At the r2SCAN level, GeO2 (No. 40) shows a nearest neighbours (Ge–O) of 1.74 Å.
According to r²SCAN+U, Sr2MnTeO6 (No. 87) has a nearest neighbours (Te–O) of 1.93 Å, a nearest neighbours (Mn–O) of 2.13 Å and a nearest neighbours (Sr–O) of 2.61 Å.
At the r2SCAN level, Cd2OSe (I-42d) shows a nearest neighbours (Cd–O) of 2.21 Å and a nearest neighbours (Cd–Se) of 2.65 Å.
According to r²SCAN+rVV10, the cesium tin selenide CsSnSe3 (No. 2) has a nearest neighbours (Se–Se) of 2.40 Å, a nearest neighbours (Sn–Se) of 2.54 Å and a nearest neighbours (Cs–Se) of 3.63 Å.
According to r2SCAN, ErB2C2 (P4/mbm) has a nearest neighbours (B–C) of 1.51 Å and a nearest neighbours (Er–C) of 2.65 Å.
At the r²SCAN+rVV10 level, BaSr2Sb2 (P-3m1) shows a nearest neighbours (Sr–Sb) of 3.28 Å and a nearest neighbours (Ba–Sb) of 3.69 Å.
According to r²SCAN+rVV10, Sr2SeS (No. 166) has a nearest neighbours (Sr–S) of 3.03 Å and a nearest neighbours (Sr–Se) of 3.10 Å.
At the r²SCAN+rVV10 level, TeO2 (No. 26) shows a nearest neighbours (Te–O) of 1.85 Å.
According to r²SCAN+rVV10, GeB2O3F2 (P31m) has a nearest neighbours (B–F) of 1.39 Å, a nearest neighbours (B–O) of 1.48 Å and a nearest neighbours (Ge–O) of 2.05 Å.
According to r2SCAN, the copper sulfide Cu2S (No. 96) has a nearest neighbours (Cu–S) of 2.27 Å.
At the r²SCAN+rVV10 level, ScHCl (No. 166) shows a nearest neighbours (Sc–H) of 2.00 Å and a nearest neighbours (Sc–Cl) of 2.57 Å.
According to r2SCAN, LaWO4Cl (No. 62) has a nearest neighbours (W–O) of 1.77 Å, a nearest neighbours (La–O) of 2.42 Å and a nearest neighbours (La–Cl) of 3.03 Å.
According to r2SCAN, orthorhombic SnF2 has a nearest neighbours (Sn–F) of 2.08 Å.
At the r2SCAN level, the lead zirconium oxide PbZrO4 (No. 109) shows a nearest neighbours (Zr–O) of 2.10 Å and a nearest neighbours (Pb–O) of 2.13 Å.
According to r²SCAN+rVV10, the rubidium praseodymium selenide RbPrSe2 (No. 166) has a nearest neighbours (Pr–Se) of 3.00 Å and a nearest neighbours (Rb–Se) of 3.44 Å.
At the r2SCAN level, CeCrOS2 (No. 12) shows a nearest neighbours (Cr–O) of 1.97 Å, a nearest neighbours (Ce–O) of 2.32 Å and a nearest neighbours (Cr–S) of 2.44 Å.
At the r²SCAN+U level, SrVSiO5 (No. 15) shows a nearest neighbours (Si–O) of 1.64 Å, a nearest neighbours (V–O) of 1.81 Å and a nearest neighbours (Sr–O) of 2.48 Å.
According to r2SCAN, CaAl2SiO6 (No. 9) has a nearest neighbours (Si–O) of 1.60 Å, a nearest neighbours (Al–O) of 1.73 Å and a nearest neighbours (Ca–O) of 2.35 Å.
At the r2SCAN level, orthorhombic perovskite NaOsO3 shows a nearest neighbours (Os–O) of 1.94 Å and a nearest neighbours (Na–O) of 2.29 Å.
At the r²SCAN+rVV10 level, SbAsSe3 (No. 62) shows a nearest neighbours (As–Se) of 2.57 Å and a nearest neighbours (Sb–Se) of 2.62 Å.
At the r2SCAN level, LiGeNbO5 (Pnma) shows a nearest neighbours (Ge–O) of 1.74 Å, a nearest neighbours (Nb–O) of 1.80 Å and a nearest neighbours (Li–O) of 2.01 Å.
According to r2SCAN, LaP5 (P21/m) has a nearest neighbours (P–P) of 2.16 Å and a nearest neighbours (La–P) of 3.04 Å.
According to r2SCAN, AgBiCu2F8 (I422) has a nearest neighbours (Cu–F) of 1.89 Å, a nearest neighbours (Bi–F) of 2.36 Å and a nearest neighbours (Ag–F) of 2.51 Å.
According to r2SCAN, Ba2InO3Br (No. 129) has a nearest neighbours (In–O) of 2.09 Å, a nearest neighbours (Ba–O) of 2.54 Å and a nearest neighbours (Ba–Br) of 3.29 Å.